{"compound": "Si dangling bond (backed by three N) with P in place of the Si near the interface of Si3N4 on the polar faces of GaN", "system": "1.0 Å inside the a-Si3N4 layer, measured from interface 2 with the N-face (000-1) of GaN", "method": "DFT-r2SCAN", "remark": "one site in one model; the glass itself may hold the carrier; a nearby site is lower; a lower state of another sort isn't counted; the same calculation in HSE06 missed its lab check", "trap energy E_T − E_V for the +2/0 transition, with respect to the GaN valence band [eV]": 0.83}